| Crystal | Symmetry | Functional | Room-temperature resistivity [μΩ cm] |
|---|---|---|---|
| SrYPt2 | No. 38 | GGA-PBEsol | 16 |